With scalar-relativistic r2SCAN, we obtain for an isolated pair of neutral O and Mo atoms (lowest electronic state found) a relative energy E<sub>rel</sub> of the second-lowest vs. the lowest electronic configuration found at 1.3 Å of 0.02 eV, a relative energy E<sub>rel</sub> of the second-lowest vs. the lowest electronic configuration found at 1.4 Å of 0.04 eV and a relative energy E<sub>rel</sub> of the second-lowest vs. the lowest electronic configuration found at 1.5 Å of 0.07 eV.
With scalar-relativistic r2SCAN, we obtain for an isolated As⁰–Ir⁰ atom pair (lowest-lying electronic state obtained) a relative energy E<sub>rel</sub> of the second-lowest vs. the lowest electronic configuration found at 0.6 Å of 0.98 eV, a relative energy E<sub>rel</sub> of the second-lowest vs. the lowest electronic configuration found at 0.7 Å of 0.95 eV, a relative energy E<sub>rel</sub> of the second-lowest vs. the lowest electronic configuration found at 0.8 Å of 0.91 eV, a relative energy E<sub>rel</sub> of the second-lowest vs. the lowest electronic configuration found at 0.9 Å of 0.87 eV, a relative energy E<sub>rel</sub> of the second-lowest vs. the lowest electronic configuration found at 1 Å of 0.82 eV and a relative energy E<sub>rel</sub> of the second-lowest vs. the lowest electronic configuration found at 1.1 Å of 0.61 eV.
Calculations on an isolated Co⁰–Se⁰ atom pair (lowest-lying electronic state obtained) with scalar-relativistic r2SCAN yield a relative energy E<sub>rel</sub> of the second-lowest vs. the lowest electronic configuration found at 1.6 Å of 0.65 eV, a relative energy E<sub>rel</sub> of the second-lowest vs. the lowest electronic configuration found at 1.8 Å of 0.70 eV and a relative energy E<sub>rel</sub> of the second-lowest vs. the lowest electronic configuration found at 2 Å of 0.57 eV.
Calculations on an isolated pair of neutral Li and C atoms (lowest electronic state found) with scalar-relativistic r2SCAN yield a relative energy E<sub>rel</sub> of the second-lowest vs. the lowest electronic configuration found at 1.1 Å of 0.55 eV and a relative energy E<sub>rel</sub> of the second-lowest vs. the lowest electronic configuration found at 1.2 Å of 0.47 eV.
With scalar-relativistic r2SCAN, we obtain for an isolated Mg⁰–P⁰ atom pair (lowest-lying electronic state obtained) a relative energy E<sub>rel</sub> of the second-lowest vs. the lowest electronic configuration found at 2.2 Å of 0.05 eV.
With scalar-relativistic r2SCAN, we obtain for an isolated Kr⁰–Ba⁰ atom pair (lowest-lying electronic state obtained) a relative energy E<sub>rel</sub> of the second-lowest vs. the lowest electronic configuration found at 0.35 Å of 0.89 eV, a relative energy E<sub>rel</sub> of the second-lowest vs. the lowest electronic configuration found at 0.4 Å of 0.40 eV, a relative energy E<sub>rel</sub> of the second-lowest vs. the lowest electronic configuration found at 0.45 Å of 0.65 eV, a relative energy E<sub>rel</sub> of the second-lowest vs. the lowest electronic configuration found at 0.5 Å of 0.14 eV, a relative energy E<sub>rel</sub> of the second-lowest vs. the lowest electronic configuration found at 0.6 Å of 0.85 eV and a relative energy E<sub>rel</sub> of the second-lowest vs. the lowest electronic configuration found at 1 Å of 0.69 eV.
Calculations on an isolated pair of neutral Ne and Ba atoms (lowest electronic state found) with scalar-relativistic r2SCAN yield a relative energy E<sub>rel</sub> of the second-lowest vs. the lowest electronic configuration found at 0.45 Å of 0.12 eV, a relative energy E<sub>rel</sub> of the second-lowest vs. the lowest electronic configuration found at 0.5 Å of 0.76 eV, a relative energy E<sub>rel</sub> of the second-lowest vs. the lowest electronic configuration found at 0.6 Å of 0.04 eV, a relative energy E<sub>rel</sub> of the second-lowest vs. the lowest electronic configuration found at 0.7 Å of 0.46 eV, a relative energy E<sub>rel</sub> of the second-lowest vs. the lowest electronic configuration found at 0.8 Å of 0.24 eV and a relative energy E<sub>rel</sub> of the second-lowest vs. the lowest electronic configuration found at 0.9 Å of 0.10 eV.
With scalar-relativistic r2SCAN, we obtain for an isolated pair of neutral Co and Ni atoms (lowest electronic state found) a relative energy E<sub>rel</sub> of the second-lowest vs. the lowest electronic configuration found at 0.25 Å of 0.44 eV, a relative energy E<sub>rel</sub> of the second-lowest vs. the lowest electronic configuration found at 0.3 Å of 0.22 eV, a relative energy E<sub>rel</sub> of the second-lowest vs. the lowest electronic configuration found at 0.35 Å of 0.27 eV, a relative energy E<sub>rel</sub> of the second-lowest vs. the lowest electronic configuration found at 0.45 Å of 0.23 eV, a relative energy E<sub>rel</sub> of the second-lowest vs. the lowest electronic configuration found at 0.5 Å of 0.01 eV and a relative energy E<sub>rel</sub> of the second-lowest vs. the lowest electronic configuration found at 0.6 Å of 0.71 eV.